First-principles data

## α-SnWO4(010)/wolframite NiWO4(120)
r2SCAN+rVV10 results
interface dipole potential: -0.80 eV

## O5TaTe (P1)
r2SCAN meta-GGA results
upper-bound estimate of the polarization reversal barrier E_b: 77.6 meV atom⁻¹
upper bound on the polar well depth: 74.2 meV atom⁻¹
upper limit of the intrinsic coercive field: 88.5 MV/cm

## NiP2W (P63/mmc), mobile electrons
HSE06 + spin-orbit coupling results
thermoelectric power at 600 K and a carrier density of 1e+18 cm⁻³: -6 μV K⁻¹
thermoelectric power at 600 K and a carrier density of 1e+19 cm⁻³: -6 μV K⁻¹
thermoelectric power at 600 K and a carrier density of 1e+20 cm⁻³: -6 μV K⁻¹

## Au2SnTe3 (Imm2), 197Au nuclear gamma resonance (NGR) spectrum
r2SCAN+rVV10 results
QS(Au): -0.79 mm/s
electric field gradient V_zz at Au: -6.70 ×10²¹ V/m²
EFG asymmetry parameter η at the Au site: 0.84

## F6HgRbZn (C2/m)
r2SCAN meta-GGA results
electric field gradient V_zz at Hg: -8.64 ×10²¹ V/m²
EFG asymmetry parameter η at the Hg site: 0.93

## Ba3O12SrTi4 (I4mm), V_O center, 8c position, (x, y, z) = (0.25, 0.25, 0.48)
DD-RSH-CAM results
remark: further charges may be stable; By its imaginary polar vibration the perfect crystal would distort at 0 K, and these numbers are for the undistorted form
E_c − ε(+1/+2): 0.70 eV

## CrPdV2 (P4/mmm)
r2SCAN meta-GGA results
modulus of rigidity (G): 48.8 GPa
elastic modulus: 132 GPa
universal anisotropy: 0.27

## LiV(PO4)F (P-1)
r2SCAN + spin-orbit coupling results
magneto-crystalline anisotropy energy density K_MCA: 0.025 MJ/m³
E_MAE: 0.013 meV per magnetic atom

## AsC2Cr4Ga (P-6m2)
r2SCAN + spin-orbit coupling results
orbital magnetic moment of gallium with spins along c: -0.002 μ_B
orbital magnetic moment of arsenic with spins along c: 0.006 μ_B
gallium orbital moment m_orb for S ∥ a: 0.001 μ_B

## CaMo2O10P2 (C2/c)
r2SCAN+U shifted to the HSE06 gap results
index of refraction at 589 nm: 1.76

## Ba4BiSbO (I4mm)
HSE06 + spin-orbit coupling results
intrinsic carrier concentration at 300 K: 5.8e+12 cm⁻³

## MnNiSb2 (P-3m1)
r2SCAN + spin-orbit coupling results
orbital magnetic moment of manganese with spins along c: 0.022 μ_B
orbital magnetic moment of antimony with spins along c: 0.005 μ_B
manganese orbital moment m_orb for S ∥ a: 0.028 μ_B
antimony orbital moment m_orb for S ∥ a: 0.006 μ_B